Simulation summary

## gaseous PtCp(OH)⁺, doublet, cation of: (cyclopentadienyl)(hydroxo)platinum
ωB97X-D3(BJ) results
Hirshfeld partial charge on platinum: 0.56 e
charge on the Cp moiety from Hirshfeld population analysis: 0.53 e
sum of Hirshfeld atomic charges over the OH ligand: -0.09 e
Hirshfeld spin density on Pt: 0.58
sum of Hirshfeld atomic spin populations over the Cp ligand: 0.31
Hirshfeld N_α − N_β for the hydroxo ligand: 0.11

## gaseous Pt(PF3), name: (trifluorophosphine)platinum
ωB97X-D3(BJ) results
Hirshfeld partial charge on platinum: -0.01 e
Hirshfeld partial charge on PF₃: 0.01 e

## gaseous Pt(PF3)4⁺, doublet, cation of: tetrakis(trifluorophosphine)platinum
ωB97X-D3(BJ) results
Hirshfeld partial charge on platinum: 0.09 e
Hirshfeld charge on each trifluorophosphine ligand: 0.23 e
Hirshfeld spin density on Pt: 0.43
Hirshfeld spin population on each trifluorophosphine ligand: 0.14

## gaseous PtBr(CO)2, name: bromodicarbonylplatinum
ωB97X-D3(BJ) results
Hirshfeld partial charge on platinum: 0.23 e
Hirshfeld partial charge on bromine: -0.29 e
lowest sum of C and O Hirshfeld charges within one carbonyl ligand: 0.01 e
highest Hirshfeld charge on any carbonyl ligand: 0.05 e
Hirshfeld spin density on Pt: 0.62
Hirshfeld spin density on Br: 0.17

## gaseous Pt(O2CH)⁺, singlet, cation of: (formato)platinum
ωB97X-D3(BJ) results
Hirshfeld partial charge on platinum: 0.80 e
Hirshfeld charge on the formato ligand: 0.20 e

## gaseous PtH⁻, singlet, anion of: platinum monohydride
ωB97X-D3(BJ) results
Hirshfeld partial charge on platinum: -0.85 e
Hirshfeld partial charge on hydrogen: -0.15 e

## gaseous PtF3⁺, triplet, cation of: platinum trifluoride
ωB97X-D3(BJ) results
remark: a ground state's spin is unsure
Hirshfeld partial charge on platinum: 1.14 e
lowest Hirshfeld partial charge on any F atom: -0.05 e
highest Hirshfeld charge on any F atom: -0.04 e
Hirshfeld spin density on Pt: 1.19
lowest Hirshfeld spin population on a single F atom: 0.13
maximum Hirshfeld spin population ρ_s(F): 0.34

## gaseous Pt(CO)⁻, doublet, anion of: carbonylplatinum
ωB97X-D3(BJ) results
Hirshfeld partial charge on platinum: -0.67 e
Hirshfeld fragment charge of CO: -0.33 e
Hirshfeld spin density on Pt: 0.95
Hirshfeld spin population of the CO ligand: 0.05

## gaseous PtI4, name: platinum tetraiodide
ωB97X-D3(BJ) results
Hirshfeld partial charge on platinum: 0.25 e
partial charge per I atom (Hirshfeld): -0.06 e
Hirshfeld spin density on Pt: 0.72
Hirshfeld spin population on each I atom: 0.32